Simulation summary

compound, system, theory, remark, "O 1s core-level binding energy (CLBE, from the surface's pre-adsorption vacuum level, aligned to one measured peak) [eV]", O 1s BE shift from the substrate signal [eV]
pristine (001) facet of m-HfO2, "surface O atom (bonded to 2 Hf; level with the adsorbate-free surface's top heavy atom) beside reacted Ta(NMe2)5 (split into C8H24N4Ta (on Hf and O) and C2H6N (on Hf)), coverage 0.95 per nm²", PBEsol ΔSCF on r²SCAN+rVV10 geometries, "its lab check passed, but had no case like this; the surface is metastable, as it has a lower form; includes a rearrangement of the slab; other products may be lower", 535.09, -1.09